DFT results

At the LDA level, a sheet of V2MoO8 (+1% uniaxial strain along a shortest lattice vector) shows an effective mass of electrons of 0.90 m_0.
According to PBEsol, CdHgZn₂S₄ (cadmium mercury zinc sulfide) (#156) (remark: without LO-TO splitting) has a highest-frequency Γ mode without LO–TO splitting of 333 1/cm.
According to PBEsol, GaB4P4As (R3m) has a density of states within about 0.2 eV of the Fermi energy of 0.092 states/eV per atom.
According to PW91, Sr₂RuNbO₆ (strontium ruthenium niobium oxide) (#123) has a density of states within about 0.2 eV of the Fermi energy of 0.237 states/eV per atom, a spin polarization ratio near the Fermi energy of -47.25 % and a maximum spin magnetic moment on a single atom of 0.879 μB.
According to LDA, BiNbC2 (R3m) has a wavenumber of the lowest-lying optical phonon at the Brillouin zone centre (negative if imaginary) of 66.17 1/cm.
At the PBEsol level, SbTe₃ (#160) shows a density of states within about 0.2 eV of the Fermi energy of 0.638 states/eV per atom.
According to WC, La₂YAlO₆ (lanthanum yttrium aluminum oxide) (#123) has a theoretical VBM–CBM gap of 1.74 eV.
According to GFN1-xTB (tight binding), AlB₃N₄ (#38) (external pressure of 1.5 GPa) (remark: doubtful: it relaxed to a cell whose proportions differ from the given one's by over 8%) has a cell volume per atom of 10.8 Å³/atom.
At the PBE level, Cd2MnZnS4 (Cm) shows a hole effective mass (harmonic mean over directions) of 0.362 m_0 and a maximum spin magnetic moment on a single atom of 4.283 μB.
According to PBE+U, CsMgVF₆ (cesium magnesium vanadium fluoride) (#74) has a cell volume per atom of 16.3 Å³/atom.
At the rSCAN level, HfV₂O₆ (hafnium vanadium oxide) (#21) (antiferromagnetic order between adjacent (110) planes) shows a theoretical minimum direct band gap of 0.490 eV.
At the PBEsol level, Cu₂AlGaO₄ (copper aluminum gallium oxide) (#149) shows an energy relative to the ordered P3̄m1 structure of -2.630 meV atom⁻¹.
At the LAK level, rock-salt indium monotelluride (external pressure of 4 GPa) shows a density of states within about 0.2 eV of the Fermi energy of 0.458 states/eV per atom.
At the rSCAN level, cubic potassium trifluorozincate (remark: doubtful) shows a hole effective mass (harmonic mean over directions) of 1.175 m_0.
At the PET-MAD-S 1.6+D3(BJ) (machine-learned potential) level, In₂GaP₂As (#44) shows a cell volume per atom of 24.3 Å³/atom.
According to PET-MAD-S 1.6 (machine-learned potential), LiGaS2 (Amm2) has a formation energy per atom of -1.11 eV atom⁻¹.